Computed values

Pt2CuAl6 (10-10) surface [P-3m1, No. 164], slab thickness = 10.8 Å by GGA-PBE → surface energy 1.51 J/m²
Ga2SeS (100) surface [Pmn2_1, No. 31], slab thickness = 5.6 Å by LDA (remark: doubtful: it includes the strain energy of another functional's geometry) → surface energy 0.79 J/m²
CuAl (110) surface [P4/mmm, No. 123], slab thickness = 8.2 Å by EAM (force field) → surface energy 1.43 J/m²
Mg3ZnO4 [I4/mmm], (100) surface, 10.7 Å film by revPBE (remark: doubtful: it includes the strain energy of another functional's geometry) → surface energy 0.64 J/m²
alpha-cristobalite silicon(IV) oxide (100) surface [P4_12_12, No. 92], slab thickness = 7.6 Å by BLYP (remark: doubtful: it includes the strain energy of another functional's geometry) → surface energy 0.67 J/m²; vs experimental value: SiO2 (amorphous): mean surface energy 0.27 J/m² (surface enthalpy)
Nb2AlC MAX phase (10-10) surface, slab thickness = 13.5 Å by MACE-MPA-0 (machine-learned potential) → surface energy 2.57 J/m²
gamma-tellurium(IV) oxide (010) surface, slab thickness = 10.2 Å by SevenNet-0+D3(BJ) (machine-learned potential) → surface energy 0.53 J/m²
GaInSb2 (11-20) surface [P3m1, No. 156], slab thickness = 4.4 Å by GGA-PBE (remark: doubtful: it includes the strain energy of another functional's geometry) → surface energy 0.27 J/m²
RuGe (110) surface [Pm-3m, No. 221], slab thickness = 12.7 Å by r²SCAN → surface energy 1.38 J/m²
SnGeSeTe [R3m], (11-20) surface, 8.4 Å film by WC (remark: doubtful: it includes the strain energy of another functional's geometry) → surface energy 0.33 J/m²
RuNiAl2 [P4/mmm], (110) surface, 12.6 Å film by GGA-PBE (remark: doubtful: it includes the strain energy of another functional's geometry) → surface energy 1.91 J/m²
Ta2O5 (ditantalum pentoxide) [Pmmn, No. 59], (010) surface, slab thickness = 6.5 Å by GGA-PBE → surface energy 0.71 J/m²
hcp cobalt metal (0001) surface, slab thickness = 4.0 Å by LDA (remark: doubtful: it includes the strain energy of another functional's geometry) → surface energy 3.56 J/m²; vs experimental value: Co (β (HCP), P63/mmc): mean surface energy 2.1 J/m²
Pt2Si [I4/mmm], (101) surface, 9.8 Å film by rev-vdW-DF2 → surface energy 1.65 J/m²
CdI2-type palladium ditelluride (10-10) surface, slab thickness = 14.2 Å by r²SCAN (remark: doubtful: it includes the strain energy of another functional's geometry) → surface energy 0.40 J/m²
fluorite-type platinum dialuminide (111) surface, slab thickness = 10.2 Å by MEAM (force field) → surface energy 0.56 J/m²